Computed values

r2SCAN+rVV10 run on initially bare AlN(10-10), after replacing 4.3 N per nm² by 3 Br each, removal of one surface atom as AlBr3(g), 0.93 nm² cell (remark: not checked against measurements; a rebuilt layer, which a real surface needn't reach; an upper bound) finished: ΔE_removal at the most favorable site found, with any ligands drawn from the surface = 0.61 eV
B2GP-PLYP-D3(BJ)//ωB97X-D3(BJ) run on process e⁻ + SiCl2(OH2) → SiCl2⁻ + H2O (DEA, gas phase) (remark: not checked against measurements) finished: minimum energy thermochemically required for the reaction at 0 K = -0.74 eV
HSE06-D3//r2SCAN+rVV10 run on O3 on dehydrated amorphous SiO2 with strained, exposed Si and 1.4 free OH/nm², molecularly adsorbed at 0.69 per nm² (remark: the same calculation in r2SCAN+rVV10 missed its lab check; one small patch, and a learned potential made the glass; the surface is metastable, as it has a lower form) finished: ΔE_ads (negative means binding) = -0.17 eV
RPBE on rescaled r2SCAN geometries run on orthorhombic nickel monosilicide (#62), F_i defect, HF and H2 partial pressures of 1 bar each, compound formation neglected (remark: not checked against measurements) finished: common logarithm of the equilibrium F-to-host atom ratio in solid solution at 100 °C = -51.8, common logarithm of the equilibrium F-to-host atom ratio in solid solution at 400 °C = -30.7, common logarithm of the equilibrium F-to-host atom ratio in solid solution at 800 °C = -20.8